DFT results

orthorhombic NaW₂O₅(AsO₄) (P2₁2₁2₁), Mg-for-Na substitution, at the chemical potential limit most favorable to the defect
functional: r2SCAN with HSE06 band edges
remark: further charges may be stable
E_form at the VBM (q = +1): -1.27 eV

triclinic RuMo₂Se₄ (P1̄), Ru vacancy, at the chemical potential limit most favorable to the defect
functional: r2SCAN with HSE06 band edges
remark: further charges may be stable
E_form at the VBM (q = 0): 2.91 eV
E_form at the VBM (q = -1): 3.08 eV
E_form at the VBM (q = -2): 3.87 eV

cubic Ag₃Sn₂Si₃P₆ (I4̄3m), O-for-P substitution, at the chemical potential limit most favorable to the defect
functional: r2SCAN with HSE06 band edges
E_form at the VBM (q = -1): 2.54 eV

cubic Cd₃ZnTe₄ (P4̄3m), Te antisite on the Cd site, at the chemical potential limit most favorable to the defect
functional: r2SCAN+rVV10 with HSE06 band edges
remark: further charges may be stable
E_form at the VBM (q = +3): 1.80 eV
E_form at the VBM (q = +2): 0.88 eV
E_form at the VBM (q = +1): 1.06 eV
E_form at the VBM (q = 0): 1.53 eV
E_form at the VBM (q = -1): 2.93 eV
E_form at the VBM (q = -2): 4.22 eV